Relaxed structures from a DFT study of interstitial B at the 1/2⟨111⟩ edge dislocation in W (Im-3m)

They can include metastable forms and reference structures, such as a clean host or a free molecule. Learned potentials proposed many of the starting structures, and made any amorphous part.

The defect in the dipole's cell (BW609), relaxed in PBEsol with the first 428 atoms held:
610
Lattice="39.8148 0 0 0.4843 31.2347 -2.5757 0 0 7.7272" pbc="T T T"
W 19.298 15.622 -1.289
W 0.711 15.689 -1.291
W 3.355 15.82 -1.294
W 16.659 15.759 -1.286
W 6.01 15.929 -1.294
W 14.012 15.882 -1.284
W 8.679 15.984 -1.291
W 11.351 15.967 -1.287
W 0.592 20.234 -1.29
W 3.272 20.339 -1.292
W 16.762 20.297 -1.286
W 5.967 20.417 -1.292
W 11.377 20.444 -1.288
W 14.076 20.389 -1.286
W 8.672 20.455 -1.29
W 3.152 24.807 -1.289
W 16.925 24.777 -1.291
W 5.909 24.88 -1.291
W 8.663 24.918 -1.29
W 11.415 24.911 -1.289
W 14.168 24.861 -1.289
W 40.011 29.091 -1.287
W 3.028 29.21 -1.289
W 17.08 29.177 -1.29
W 5.849 29.31 -1.29
W 14.257 29.289 -1.29
W 8.653 29.368 -1.291
W 11.45 29.361 -1.29
W 5.374 9.097 -0.057
W 7.901 9.272 -0.063
W 0.574 0.068 -0.001
W 17.627 0.074 -0.002
W 3.426 0.197 -0.001
W 14.772 0.211 -0.003
W 6.273 0.311 -0.003
W 11.928 0.324 0
W 9.102 0.365 -0.002
W 26.237 4.12 -0.001
W 29.012 4.095 0
W 31.789 4.123 0.001
W 23.455 4.192 0
W 34.573 4.195 0
W 20.657 4.295 0.002
W 37.372 4.295 -0.003
W 0.37 4.408 -0.006
W 17.84 4.415 0.005
W 3.21 4.536 -0.01
W 14.991 4.553 0.006
W 6.105 4.687 -0.01
W 12.079 4.715 -0.001
W 9.093 4.819 0
W 23.569 8.638 -0.002
W 26.292 8.576 -0.002
W 29.019 8.553 -0.001
W 31.748 8.574 0.001
W 34.474 8.634 0.002
W 20.855 8.729 0.001
W 37.193 8.722 -0.002
W 18.154 8.838 0.008
W 39.901 8.827 -0.008
W 2.76 8.949 -0.023
W 15.489 8.968 0.026
W 10.375 9.293 0.041
W 31.713 13.048 0.002
W 23.664 13.137 -0.005
W 26.338 13.055 -0.004
W 34.39 13.124 0.003
W 37.052 13.234 0.002
W 21.007 13.252 -0.003
W 18.364 13.384 -0.001
W 39.701 13.363 0
W 2.523 13.502 -0.004
W 15.731 13.528 0.002
W 5.157 13.643 -0.005
W 7.801 13.742 -0.004
W 13.098 13.666 0.002
W 10.452 13.753 0
W 18.472 17.949 0.001
W 39.592 17.923 -0.003
W 2.43 18.047 -0.005
W 5.097 18.148 -0.005
W 15.82 18.071 0.002
W 7.779 18.21 -0.003
W 10.468 18.217 0
W 13.151 18.166 0.002
W 2.308 22.552 -0.002
W 5.031 22.632 -0.004
W 15.933 22.578 -0.001
W 7.758 22.681 -0.003
W 10.486 22.687 -0.001
W 13.212 22.651 0
W 18.875 26.91 -0.005
W 2.158 26.983 0
W 16.072 27.02 -0.002
W 4.952 27.076 -0.002
W 7.733 27.134 -0.003
W 10.508 27.145 -0.002
W 13.285 27.104 -0.001
W 38.972 31.217 -0.001
W 12.895 9.13 0.063
W 7.845 6.914 1.249
W 22.458 2.027 1.288
W 36.509 2.071 1.286
W 19.623 2.152 1.289
W 39.346 2.193 1.285
W 2.385 2.325 1.284
W 16.77 2.29 1.288
W 13.895 2.44 1.286
W 5.261 2.468 1.286
W 8.141 2.579 1.282
W 11.014 2.568 1.288
W 28.098 6.325 1.287
W 30.85 6.332 1.288
W 22.591 6.436 1.289
W 25.346 6.362 1.287
W 33.605 6.383 1.288
W 19.829 6.534 1.292
W 36.365 6.465 1.286
W 17.058 6.646 1.3
W 39.13 6.564 1.281
W 2.091 6.674 1.271
W 4.908 6.789 1.259
W 14.248 6.765 1.31
W 11.331 6.902 1.325
W 25.418 10.831 1.284
W 28.12 10.79 1.286
W 30.826 10.796 1.288
W 33.528 10.847 1.29
W 22.728 10.913 1.284
W 36.219 10.936 1.29
W 20.054 11.022 1.287
W 38.894 11.047 1.287
W 17.401 11.149 1.293
W 1.731 11.175 1.279
W 4.355 11.326 1.27
W 14.775 11.3 1.302
W 6.958 11.479 1.267
W 9.565 11.543 1.288
W 12.173 11.461 1.306
W 20.178 15.576 1.285
W 38.766 15.598 1.287
W 1.592 15.734 1.284
W 17.539 15.714 1.289
W 14.896 15.844 1.292
W 4.239 15.86 1.281
W 12.24 15.945 1.29
W 6.899 15.955 1.283
W 9.57 15.986 1.287
W 1.483 20.271 1.284
W 17.653 20.261 1.288
W 4.169 20.369 1.283
W 6.868 20.435 1.285
W 12.278 20.431 1.289
W 14.973 20.361 1.29
W 9.574 20.457 1.287
W 1.309 24.746 1.289
W 17.845 24.745 1.283
W 4.072 24.835 1.286
W 15.086 24.836 1.286
W 6.828 24.898 1.285
W 9.58 24.921 1.286
W 12.332 24.899 1.287
W 1.141 29.131 1.288
W 18.025 29.135 1.285
W 3.97 29.246 1.286
W 6.786 29.336 1.285
W 12.383 29.343 1.285
W 15.196 29.255 1.286
W 9.586 29.374 1.285
W 3.644 8.994 2.544
W 6.228 9.16 2.504
W 8.746 9.3 2.54
W 18.579 0.028 2.575
W 1.525 0.112 2.575
W 4.377 0.238 2.574
W 15.724 0.166 2.573
W 7.218 0.338 2.571
W 12.874 0.291 2.574
W 10.042 0.362 2.574
W 27.163 4.106 2.575
W 29.937 4.099 2.576
W 32.716 4.143 2.576
W 24.384 4.164 2.575
W 35.505 4.226 2.575
W 21.591 4.258 2.577
W 38.308 4.331 2.572
W 1.313 4.449 2.568
W 18.781 4.373 2.579
W 15.946 4.505 2.583
W 4.167 4.583 2.566
W 7.089 4.737 2.574
W 13.058 4.661 2.581
W 10.076 4.81 2.566
W 24.476 8.614 2.573
W 27.2 8.563 2.574
W 29.928 8.555 2.576
W 32.656 8.59 2.577
W 21.758 8.696 2.575
W 35.381 8.661 2.577
W 19.052 8.8 2.581
W 38.098 8.755 2.572
W 0.982 8.865 2.564
W 16.375 8.921 2.593
W 13.754 9.07 2.625
W 11.222 9.255 2.642
W 27.232 13.038 2.573
W 29.921 13.024 2.576
W 24.554 13.105 2.571
W 32.607 13.068 2.578
W 21.891 13.211 2.572
W 35.28 13.158 2.579
W 19.244 13.339 2.574
W 37.936 13.276 2.577
W 0.766 13.408 2.574
W 16.608 13.479 2.577
W 3.401 13.55 2.571
W 13.976 13.623 2.578
W 6.037 13.683 2.571
W 11.336 13.732 2.577
W 8.685 13.758 2.573
W 19.353 17.905 2.576
W 0.66 17.966 2.572
W 16.705 18.033 2.577
W 3.317 18.084 2.57
W 14.043 18.138 2.578
W 5.99 18.174 2.571
W 8.675 18.219 2.573
W 11.364 18.205 2.576
W 0.498 22.487 2.577
W 16.838 22.548 2.574
W 3.215 22.581 2.572
W 14.12 22.63 2.576
W 5.939 22.653 2.572
W 8.667 22.688 2.573
W 11.395 22.68 2.575
W 40.102 26.911 2.577
W 3.09 27.016 2.574
W 17.005 26.986 2.572
W 5.88 27.1 2.573
W 8.658 27.144 2.573
W 11.433 27.137 2.574
W 14.212 27.08 2.574
W 20.015 31.216 2.575
W 3.022 6.712 3.841
W 5.87 6.835 3.829
W 5.223 11.382 3.842
W 7.826 11.514 3.846
W 20.57 2.109 3.864
W 37.454 2.111 3.861
W 0.48 2.236 3.86
W 17.724 2.243 3.864
W 3.342 2.372 3.86
W 14.856 2.39 3.862
W 6.223 2.512 3.862
W 11.973 2.532 3.86
W 9.099 2.584 3.859
W 26.263 6.345 3.862
W 29.015 6.322 3.863
W 31.768 6.345 3.864
W 23.51 6.408 3.863
W 34.524 6.407 3.863
W 20.75 6.499 3.866
W 37.286 6.497 3.86
W 0.238 6.599 3.854
W 17.984 6.607 3.872
W 15.193 6.724 3.884
W 8.96 6.919 3.85
W 12.319 6.864 3.899
W 26.318 10.813 3.861
W 29.022 10.786 3.862
W 31.728 10.808 3.864
W 23.624 10.882 3.859
W 34.427 10.874 3.866
W 20.943 10.983 3.861
W 37.113 10.971 3.865
W 18.283 11.105 3.866
W 39.78 11.088 3.86
W 2.609 11.222 3.852
W 15.648 11.246 3.874
W 13.041 11.413 3.883
W 10.437 11.53 3.874
W 21.058 15.53 3.86
W 37.005 15.508 3.865
W 39.646 15.643 3.862
W 18.419 15.668 3.863
W 2.473 15.778 3.858
W 15.778 15.802 3.867
W 5.124 15.897 3.857
W 13.127 15.916 3.867
W 7.788 15.974 3.86
W 10.46 15.981 3.864
W 18.542 20.222 3.863
W 2.377 20.306 3.859
W 15.868 20.331 3.865
W 5.068 20.395 3.859
W 7.77 20.447 3.861
W 13.178 20.412 3.865
W 10.476 20.453 3.863
W 2.231 24.778 3.863
W 16.005 24.808 3.861
W 4.99 24.859 3.861
W 7.746 24.911 3.861
W 10.498 24.919 3.862
W 13.25 24.882 3.862
W 18.971 29.092 3.86
W 2.086 29.171 3.863
W 16.137 29.217 3.861
W 4.91 29.28 3.861
W 13.319 29.319 3.861
W 7.72 29.356 3.861
W 10.518 29.371 3.861
W 16.676 0.12 5.149
W 5.325 0.277 5.149
W 13.822 0.253 5.149
W 8.161 0.356 5.148
W 36.438 4.259 5.149
W 39.246 4.369 5.146
W 2.259 4.491 5.142
W 5.133 4.634 5.141
W 11.078 4.768 5.137
W 25.384 8.593 5.149
W 39.001 8.79 5.146
W 1.873 8.905 5.135
W 4.513 9.043 5.108
W 7.064 9.223 5.073
W 28.128 13.027 5.149
W 25.445 13.078 5.147
W 22.777 13.173 5.147
W 20.125 13.295 5.148
W 1.645 13.455 5.149
W 4.278 13.598 5.146
W 6.918 13.717 5.147
W 38.711 17.879 5.149
W 1.544 18.008 5.147
W 4.206 18.118 5.146
W 6.884 18.195 5.147
W 17.742 22.515 5.148
W 4.122 22.608 5.147
W 6.848 22.669 5.148
W 17.939 26.949 5.147
W 6.806 27.119 5.148
W 9.583 27.148 5.149
W 15.141 27.052 5.149
W 39.438 0.025 5.15
W 2.475 0.155 5.151
W 10.984 0.347 5.151
W 25.311 4.14 5.151
W 28.088 4.098 5.151
W 30.863 4.108 5.152
W 22.524 4.224 5.152
W 33.644 4.167 5.151
W 19.72 4.334 5.154
W 16.896 4.459 5.158
W 14.028 4.606 5.156
W 8.095 4.783 5.159
W 28.11 8.556 5.15
W 30.838 8.562 5.152
W 33.565 8.611 5.153
W 22.663 8.666 5.15
W 36.287 8.69 5.151
W 19.952 8.763 5.154
W 17.263 8.878 5.163
W 14.616 9.017 5.187
W 12.057 9.2 5.225
W 9.556 9.3 5.156
W 30.817 13.033 5.152
W 33.499 13.094 5.154
W 36.167 13.195 5.154
W 38.819 13.319 5.152
W 17.486 13.431 5.151
W 14.854 13.577 5.154
W 12.218 13.703 5.154
W 9.568 13.762 5.15
W 20.233 17.86 5.15
W 17.589 17.992 5.153
W 14.932 18.106 5.154
W 9.572 18.221 5.15
W 12.259 18.189 5.153
W 1.403 22.52 5.151
W 15.027 22.606 5.151
W 9.577 22.69 5.15
W 12.304 22.668 5.151
W 1.223 26.947 5.152
W 4.022 27.047 5.15
W 12.358 27.123 5.15
W 20.968 31.17 5.151
W 38.021 31.173 5.15
W 35.567 2.032 6.438
W 21.515 2.067 6.44
W 18.675 2.197 6.44
W 38.399 2.151 6.436
W 1.431 2.28 6.436
W 15.814 2.339 6.439
W 4.301 2.42 6.437
W 12.933 2.49 6.436
W 7.182 2.55 6.436
W 10.057 2.582 6.439
W 27.181 6.332 6.438
W 29.933 6.325 6.439
W 24.428 6.383 6.439
W 32.686 6.362 6.44
W 35.444 6.435 6.438
W 21.671 6.467 6.441
W 38.208 6.53 6.435
W 1.163 6.636 6.426
W 18.907 6.569 6.446
W 3.961 6.749 6.413
W 6.849 6.882 6.393
W 27.219 10.799 6.437
W 29.924 10.788 6.439
W 32.629 10.825 6.441
W 21.835 10.947 6.436
W 24.52 10.855 6.435
W 35.324 10.903 6.442
W 38.005 11.008 6.439
W 0.849 11.131 6.433
W 19.167 11.063 6.44
W 16.523 11.196 6.447
W 3.483 11.273 6.424
W 6.089 11.435 6.417
W 8.694 11.537 6.429
W 21.938 15.485 6.435
W 37.886 15.553 6.44
W 16.128 6.685 6.456
W 13.293 6.811 6.466
W 10.273 6.922 6.451
W 13.906 11.357 6.457
W 11.304 11.501 6.455
W 27.293 19.742 -1.294
W 29.906 19.705 -1.283
W 32.514 19.806 -1.286
W 24.688 19.888 -1.293
W 22.071 20.047 -1.287
W 35.121 19.965 -1.289
W 37.752 20.108 -1.291
W 19.428 20.179 -1.287
W 31.756 24.35 -1.277
W 25.214 24.432 -1.286
W 34.65 24.492 -1.289
W 22.445 24.559 -1.291
W 37.443 24.606 -1.289
W 0.391 24.713 -1.287
W 19.682 24.674 -1.291
W 28.536 28.645 -1.285
W 31.404 28.677 -1.306
W 25.649 28.762 -1.272
W 34.297 28.825 -1.303
W 22.772 28.912 -1.28
W 19.916 29.05 -1.289
W 37.166 28.966 -1.293
W 27.976 24.277 -1.082
W 29.024 13.022 -0.001
W 26.378 17.54 0.002
W 29.03 17.483 -0.001
W 31.68 17.523 -0.001
W 34.32 17.641 -0.003
W 23.742 17.667 0
W 21.111 17.811 0.001
W 36.953 17.784 -0.003
W 29.052 21.939 0.011
W 26.53 22.031 -0.029
W 31.551 22.008 0.038
W 23.969 22.224 -0.01
W 34.1 22.191 0.011
W 36.734 22.334 0.001
W 21.325 22.363 -0.003
W 18.641 22.479 -0.001
W 39.415 22.451 0
W 30.49 26.453 -0.026
W 33.471 26.612 -0.021
W 24.538 26.65 0.019
W 21.687 26.79 0.002
W 36.343 26.754 -0.006
W 39.168 26.874 -0.001
W 27.611 30.894 0
W 30.433 30.88 -0.002
W 24.771 30.996 0.007
W 33.268 30.965 -0.008
W 21.917 31.128 0.004
W 36.12 31.089 -0.006
W 27.463 26.525 0.067
W 32.775 24.397 1.249
W 25.277 1.925 1.289
W 28.079 1.869 1.288
W 30.874 1.885 1.286
W 33.683 1.963 1.286
W 25.469 15.328 1.284
W 28.136 15.262 1.287
W 30.808 15.269 1.288
W 33.473 15.344 1.29
W 22.819 15.441 1.285
W 36.124 15.462 1.289
W 28.161 19.712 1.283
W 30.776 19.725 1.295
W 25.553 19.828 1.283
W 33.382 19.851 1.291
W 22.945 19.996 1.287
W 35.996 20.014 1.286
W 20.311 20.137 1.289
W 38.635 20.151 1.285
W 29.585 24.34 1.282
W 26.201 24.377 1.323
W 23.374 24.519 1.29
W 35.595 24.53 1.283
W 20.603 24.637 1.286
W 38.365 24.643 1.287
W 26.61 28.728 1.314
W 29.493 28.656 1.291
W 32.377 28.74 1.263
W 23.729 28.864 1.3
W 35.257 28.875 1.276
W 20.866 29.004 1.29
W 38.117 29.008 1.285
W 27.372 21.987 2.543
W 31.535 26.54 2.521
W 27.261 17.512 2.576
W 29.912 17.485 2.577
W 24.621 17.622 2.578
W 32.562 17.556 2.573
W 35.199 17.688 2.574
W 21.989 17.764 2.577
W 37.832 17.831 2.573
W 29.862 21.946 2.583
W 32.396 22.058 2.6
W 24.836 22.17 2.559
W 34.972 22.241 2.581
W 22.215 22.321 2.572
W 19.54 22.442 2.574
W 37.625 22.374 2.575
W 28.516 26.432 2.597
W 25.515 26.595 2.598
W 22.636 26.746 2.58
W 34.445 26.664 2.557
W 37.291 26.797 2.572
W 19.809 26.872 2.574
W 28.552 30.876 2.579
W 31.375 30.899 2.577
W 25.72 30.956 2.585
W 34.218 31.005 2.569
W 22.869 31.082 2.581
W 37.071 31.132 2.571
W 31.021 24.295 3.697
W 33.338 28.776 3.849
W 26.213 1.901 3.866
W 29.009 1.865 3.865
W 31.808 1.905 3.862
W 23.399 1.991 3.865
W 34.624 1.996 3.862
W 26.357 15.298 3.861
W 29.027 15.257 3.862
W 31.698 15.287 3.865
W 23.701 15.4 3.86
W 34.358 15.38 3.866
W 29.033 19.702 3.862
W 26.426 19.789 3.862
W 31.645 19.759 3.871
W 23.819 19.946 3.863
W 34.251 19.909 3.866
W 21.193 20.092 3.864
W 36.872 20.064 3.861
W 39.521 20.193 3.86
W 27.231 24.337 3.856
W 33.763 24.447 3.856
W 24.322 24.481 3.863
W 21.524 24.598 3.862
W 36.524 24.568 3.864
W 18.762 24.71 3.86
W 39.286 24.678 3.864
W 30.45 28.65 3.863
W 27.583 28.663 3.882
W 24.691 28.812 3.879
W 36.214 28.921 3.855
W 21.818 28.96 3.867
W 39.065 29.051 3.863
W 33.441 17.597 5.149
W 36.075 17.737 5.149
W 28.222 21.954 5.145
W 25.697 22.125 5.13
W 23.097 22.275 5.142
W 20.437 22.403 5.149
B 29.455 23.96 5.124
W 29.493 26.284 5.15
W 32.506 26.55 5.127
W 35.398 26.712 5.146
W 32.32 30.926 5.147
W 35.169 31.046 5.145
W 28.145 17.492 5.152
W 30.797 17.5 5.15
W 25.5 17.579 5.152
W 22.866 17.716 5.152
W 30.712 21.968 5.167
W 33.242 22.145 5.168
W 35.851 22.289 5.156
W 38.518 22.413 5.152
W 26.484 26.532 5.182
W 23.582 26.701 5.156
W 20.748 26.832 5.15
W 38.229 26.836 5.15
W 26.668 30.917 5.156
W 29.492 30.866 5.152
W 23.82 31.038 5.158
W 27.146 1.882 6.442
W 29.941 1.871 6.44
W 32.744 1.931 6.438
W 24.339 1.957 6.442
W 27.246 15.277 6.437
W 29.917 15.259 6.44
W 32.586 15.312 6.441
W 24.584 15.361 6.436
W 35.242 15.42 6.441
